Calculated properties

compound	space group	case	method	result
trigonal Sb2Te3	P-3m1	uniaxial [1-100] strain of +1%	HSE06+D3	mean transverse normal strain -0.232 %
trigonal V3FeAl2C2	P3m1	-	SOGGA	total magnetic moment per atom 0.2 μ_B/atom
cubic YAl12	Fm-3m	-	PBEsol	volume 25 Å^3/atom
tetragonal Sr2Ca2AsBiO	I4mm	cell parameters taken from Sr2Ca2SbBiO	M11-L	calculated bandgap energy 1.7 eV